4H-SiC (P63mc), Ga on Si's site next to interstitial F, 4H polytype, charge -1, spin 1/2, on the hexagonal site of Si, about C1 symmetry, nucleus: C with 3 Si at 1.83 to 1.89 Å, with the most spin by DD-PBE0 on HSE06 geometries (remark: this charge is never the stable one) → isotropic HFCC for ¹³C 54.8 MHz, dipolar part of the ¹³C hyperfine interaction, (A∥ − A_iso)/2 55.3 MHz, site spin magnetisation (Voronoi-cell integration) 0.594 electrons
diamond (carbon), substitutional boron adjacent to substitutional nitrogen, charge -1, spin 1/2, about Cs symmetry, nucleus: C with 4 C at 1.53 to 1.55 Å, 2.36 Å from the atom with the most spin by DFT-HSE06 → isotropic HFCC for ¹³C 32.4 MHz, dipolar part of the ¹³C hyperfine interaction, (A∥ − A_iso)/2 2.34 MHz, site spin magnetisation (Voronoi-cell integration) 0.025 electrons, s contribution to the site's PAW-sphere spin magnetisation 0.004 electrons, N_p↑ − N_p↓ in the atom's PAW sphere 0.010 electrons